[LAK] ZnAg5Sb2 (C2, no. 5), far pair (remark: doubtful: it includes the strain energy of another functional's geometry): pair interaction energy E_int (negative values indicate attraction) = 0.001 eV
[DFT (PBEsol)] Ir4Cd (R-3m, no. 166): D(E) averaged from about 0.2 eV below to about 0.2 eV above EF = 0.894 states/eV per atom
[DFT (PBEsol)] Sr2PdAu3Ge4 (C222, no. 21): average volume per atom = 21 Å^3/atom
[r2SCAN meta-GGA] AgO4I(001) slab (I41/a, no. 88), 11.7 Å film: ionization potential = 7.4 eV
[HSEsol] WS2, atomically thin sheet: theoretical widest band gap in the vicinity of the Fermi level = 2.390 eV, theoretical gap between the highest occupied and lowest unoccupied levels = 2.390 eV
[r²SCAN+D3(BJ)-ATM] chalcopyrite CdGeAs2(110) slab, 4.2 Å film: surface energy = 0.6 J/m²
[DFT-LDA] SnPtS4 (P2/m, no. 10), atomically thin sheet, 1 layer: ionization potential = 6.3 eV
[PBE+D3(BJ)] HfPtSSe3 (P3m1, no. 156), P dopant on a Se site (PSe) (site 1 of 3), 1 in 12: D(E) averaged from about 0.4 eV below to about 0.4 eV above EF = 0.230 states/eV per atom
[DFT-LDA] VCrAs2(010) slab (Pmc21, no. 26), 6.2 Å film: D(E) averaged from about 0.2 eV below to about 0.2 eV above EF = 0.903 states/eV per atom
[DFT (PBEsol)] Ba2BiPbO6 (C2/m, no. 12): D(E) averaged from about 0.4 eV below to about 0.4 eV above EF = 0.099 states/eV per atom
[DFT-LDA] TiSSe (P-6m2, no. 187), Br dopant on a Se site (BrSe), 1 in 8 (remark: doubtful: it includes the strain energy of another functional's geometry): ΔE_sub = -1.1 eV
[WC] Mn2CuAl(110) slab (Pmmm, no. 47), 8.6 Å film: theoretical electronic band gap = 0.0 eV